Ca2Au4InAl3 (P-4m2) / optB88-vdW / mean density of states in a window of roughly ±0.4 eV centred on E_F: 0.413 states/eV per atom
VMnIr2 (#123) / r2SCAN (remark: doubtful) / mean density of states in a window of roughly ±0.4 eV centred on E_F: 0.813 states/eV per atom / spin polarization near E_F: -36.56 % / highest spin moment of any atom: 3.213 μ_B
InPO4 (#82) / BEEF-vdW (remark: doubtful) / directionally averaged hole effective mass (harmonic mean): 4.462 mₑ
SrPtSb (P-6m2) / PBEsol (remark: doubtful) / mean density of states in a window of roughly ±0.4 eV centred on E_F: 0.472 states/eV per atom